Calculated properties

- zinc-blende ZnS (space group F-43m), Al on Zn's site next to interstitial H, charge 0, atom: S with 1 Al at 2.32 Å and 3 Zn at 2.34 to 2.37 Å, 2.3 Å from the defect: r2SCAN ΔSCF (remark: such values missed their lab check, which had only other elements) S 2p core-level shift relative to the perfect crystal 0.06 eV, S 2p initial-state CLS vs. defect-free bulk 0.02 eV, screening contribution to the S 2p binding-energy shift with respect to the pristine crystal 0.04 eV
- monoclinic HfO2, barium–sulfur defect pair (BaHf–SO), charge 0, on the O site with 3 Hf at 2.04 to 2.14 Å, atom: S with 1 O at 1.68 Å, 5 Hf at 2.42 to 3.24 Å and 1 Ba at 2.74 Å, part of the defect: PBEsol ΔSCF on r2SCAN geometries (remark: such values missed their lab check, which had only other elements) S 2p core-level binding energy shift relative to substitutional S on the O site in charge state 0 2.63 eV
- tungstenite (WS2) (space group No. 194), niobium–hydrogen defect pair (Nb_W–H_i), 2H polytype, at the measured lattice, charge 0, atom: S with 2 W at 2.41 Å and 1 Nb at 2.43 Å, 2.4 Å from the defect: HSE06 ΔSCF on r2SCAN geometries (remark: such values missed their lab check, which had only other elements) S 2p core-level shift relative to the perfect crystal -0.29 eV